First-principles data

According to LAK with a full core hole on r2SCAN geometries, an O atom (of a hydroxyl; neighbours Zn at 1.99 Å (which has 4 O), In at 2.12 Å (6 O), In at 2.55 Å (6 O); H at 0.985 Å; 0.98 Å from the defect) at interstitial H (charge +1; as a hydroxyl; nearest metals Zn at 2.5 Å, Zn at 2.7 Å, Ga at 2.8 Å, In at 2.8 Å and In at 2.9 Å) in amorphous In-Ga-Zn-O (In:Ga:Zn = 2:2:1) (broadening = 1 eV, energy calibrated to expt. ZnO peak) (remark: not checked against measurements; a learned potential made the glass) has a cross-section at the top of the only O K-edge NEXAFS peak of 1.32 Mb.
According to LAK with a full core hole on r2SCAN geometries, an O atom (neighbours Ga at 1.82 Å (which has 4 O), Ga at 1.89 Å (5 O), Zn at 2.01 Å (5 O)) in amorphous InGaZnO4 with a low mass density of 5.53 g cm⁻³ (sample 6, generated by quenching, no defect introduced, smeared by 1 eV, energy axis anchored to the peak position measured for ZnO) (remark: not checked against measurements; a learned potential made the glass) has a cross-section at the top of the only O K-edge NEXAFS peak of 1.21 Mb.
According to r2SCAN with half a core hole, an O atom (neighbours Zn at 1.98 Å (which has 4 O), In at 2.11 Å (5 O), In at 2.16 Å (5 O), In at 2.22 Å (5 O)) in non-crystalline In-Zn oxide of metal composition In:Zn = 2:1 (sample 4, generated by quenching, no defect introduced, smeared by 1 eV, energy axis anchored to the peak position measured for ZnO) (remark: not checked against measurements; a learned potential made the glass) has an oxygen K-edge photoabsorption cross section at peak 1 of 2 of 1.40 Mb and an absolute height of the 2nd of 2 peaks in the oxygen K-edge absorption spectrum of 0.91 Mb.
At the r2SCAN with half a core hole level, an O atom (neighbours In at 2.14 Å (which has 6 O), In at 2.16 Å (6 O), In at 2.16 Å (6 O), In at 2.20 Å (6 O)) in In2O3 in the amorphous state (sample 5, generated by quenching, no defect introduced, smeared by 1 eV, energy axis anchored to the peak position measured for ZnO) (remark: not checked against measurements; a learned potential made the glass) shows an oxygen K-edge photoabsorption cross section at peak 1 of 2 of 1.49 Mb and an absolute height of the 2nd of 2 peaks in the oxygen K-edge absorption spectrum of 1.16 Mb.